{"formula": "TiTaSi4", "sg": "P2_1/m, No. 11", "case": "biaxial ε∥ = -0.5%, (001) plane", "xc": "PET-OMAD-S (machine-learned potential)", "volume [Å³/atom]": 14.2}